{"compound": "TiMo2NiGe8", "space_group": "Pm", "method": "SevenNet-l3i5 (machine-learned potential)", "remark": "without LO-TO splitting", "highest Γ-point phonon frequency [cm^-1]": 249}
{"compound": "Sn2SeTe", "space_group": "P4/mmm", "system": "biaxially strained by +1.5% in the (100) plane", "method": "r2SCAN meta-GGA", "theoretical E_gap [eV]": 0.0}